B11 TiAg (space group P4/nmm), (100) surface, 5.7 Å film
functional: RPBE
density of states within about 0.2 eV of the Fermi level: 1.060 states/eV per atom